Computed values

We ran PBE on Be2Cu2Co (space group #139) and found that its mass per unit volume is 6.94 g/cm^3, its energy relative to competing phases is -48 meV per atom, its E_coh is 4.12 eV per atom and its electronic density of states at the Fermi level N(EF) is 0.23 per eV per atom.

When (H3O)I·H2O (space group #1) is calculated with optB86b-vdW, the mass per unit volume is 2.37 g/cm^3.